Task: estimate the r²SCAN+rVV10 result for the etch step (*Ge)SiHF2 + HF(g) + H2O(g) → *GeH + H2O(g) + SiHF3(g) (HF breaking the last Si-Ge back bond, with H2O as the proton's relay) on hydrogen-terminated germanium (111) with one Ge-H bond per top-layer atom (simulation box with 1.25 nm² in-plane area) (remark: its k-points omit Γ, so the gap may be too wide).
Answer: slab valence band maximum (VBM) including surface states, relative to vacuum, before reaction -4.89 eV and slab conduction band minimum (CBM) including surface states, relative to vacuum, before reaction -3.41 eV

Q: What does r²SCAN+rVV10 give for the reaction O-Sn(iPr)(NMe2)2* + H2O → O-Sn(iPr)(NMe2)(OH)* + HNMe2 (co-reactant's ligand exchange; following O-H* + Sn(iPr)(NMe2)3 → O-Sn(iPr)(NMe2)2* + HNMe2; the grafted Sn is bonded to one O of the surface) on (101) surface of α-cristobalite SiO₂ with 4.9 Q³ silanols per nm² (simulation box cross-sectional area: 1.63 nm2)?
A: The vacuum-referenced highest occupied level of the reacted slab once any volatile product has desorbed is -5.79 eV, the position of the reacted slab's lowest empty electronic state relative to E_vac after release of any product gas is -1.95 eV and the change in outward dipole moment per cell from the pre-reaction to the post-reaction surface (any gaseous product removed) is -0.14 e Å.

Task: estimate the r²SCAN+rVV10 result for the reaction Si-H* + Sn(iPr)(NMe2)3 → Si-Sn(iPr)(NMe2)2* + HNMe2 (ligand exchange on a hydrogen-ended surface) on dimerized silicon (100)-(2×1) with one Si–H bond per dimer atom (simulation box cross-sectional area: 1.18 nm2) (remark: its k-points omit Γ, so the gap may be too wide).
Answer: highest occupied orbital energy E_HOMO of the unreacted slab (vacuum level at zero) -5.26 eV, lowest unoccupied orbital energy of the unreacted slab on the vacuum scale -3.56 eV and vacuum-referenced highest occupied level of the reacted slab once any volatile product has desorbed -4.63 eV

Q: What does r²SCAN+rVV10 give for the etch step (*N)2Si(OH)2 + H2O(g) + H2O(g) → (*N)Si(OH)3 + *NH + H2O(g) (H2O breaking the Si-N back bond, with a second H2O as the proton's relay; once the site has reacted with 1 H2O) on β-Si₃N₄(101̄0) with 4.5 × 10¹⁴ NH₂/cm² and 4.5 × 10¹⁴ NH/cm² (simulation box with 1.32 nm² in-plane area)?
A: The vacuum-referenced energy of the slab's highest occupied state after reaction and desorption of any volatile product is -4.95 eV, the bottom of the slab's unoccupied states relative to vacuum at the end of the step, with any evolved gas removed is -0.77 eV and the change in outward dipole moment per cell after the reaction step and removal of any gaseous product, relative to the surface before the step is 0.17 e Å.